Simulation summary

Compound  Symmetry  Case  Method  Remark  Ionization potential [eV]
MnTeMoO6  -  neutral O vacancy (site 3 of 3) in a sheet, 36-atom cell  HSE06 hybrid DFT  doubtful  6.52
Cu1 F3  -  isolated sheet  rMS-RPBEl  -  9.47
Pt3 S4 Se1 Te1  -  neutral S vacancy (VS) (site 2 of 2) in a sheet, 36 atoms per supercell  HSE06 hybrid DFT  doubtful  5.44
Mg2SeI2  R-3m  sheet, 2 layers  r2SCAN+rVV10  -  6.44
Hg3STe2  Imm2  (010) surface, 13.4 Å film  HSEsol  -  5.33
Cs1 H2 N1  P2₁/m  (110) surface, 9.6 Å slab  DFT (PBEsol)  -  2.81
NaO  Immm  (010) surface, 19.4 Å film  r2SCAN meta-GGA  -  4.03
YAlN2  Pna21  (010) surface, 7.0 Å film  DFT-LDA  -  4.30
Cd3 Se2 Te1  Imm2  (010) surface, 6.6 Å slab  HSE06 hybrid DFT  -  5.75
B1 Ba1 Cu1 Se3  C2/m  (100) surface, 15.4 Å slab  r2SCAN meta-GGA  -  4.04
Ni1 Rb2 Sb2  -  (100) thin film, film thickness ~7 Å, plane indexed on the ordered lattice  DFT-LDA  -  2.60
MoSeTe  Pnnm  sheet, 2 layers  DFT-LDA  -  5.28
Cd1 Na2 O4 Ti1  I4̄  (100) surface, 12.7 Å slab  DFT (PBEsol)  -  5.92
LaAuS2  Pmma  (001) surface, 5.8 Å film  r2SCAN+rVV10+SOC  -  4.38
Mg1 Se2 Zn1  Pmc2₁  (010) surface, 7.1 Å slab  HSEsol  -  6.60
Ba1 Li1 P1  P6̄m2  (112̄0) surface, 8.7 Å slab  HISS  -  3.01
As1 Cd1 Cs1  -  (100) thin film, film thickness ~9 Å, plane indexed on the ordered lattice  DFT-LDA  -  2.79
Bi1 Na3 Sb2 Sr3  -  (101̄0) thin film, about 14 Å thick, orientation given in the ordered crystal's axes, with barium in place of the outermost strontium  r2SCAN meta-GGA  -  2.50
Au1 Br7 Cs2  I4/mmm  (100) surface, 4.0 Å slab  BLYP  -  4.97
S4 Sn1 Te1  Pmn2₁  isolated sheet, 1 monolayer  HISS  -  6.55
Cs1 La1 Te2  R3m  (112̄0) surface, 7.0 Å slab  HSE06 hybrid DFT  -  4.36
MgHgS2  -  (010) film, about 9 Å thick (on the ordered crystal's own axes), with Pb for the outermost Hg  vdW-DF3-opt1  -  6.47
F6 K1 Li1 Rh1  P312  (112̄0) surface, 7.8 Å slab  r2SCAN meta-GGA  -  7.18
TeAsCl  P63mc  sheet, 2 layers  DFT-LDA  doubtful  7.17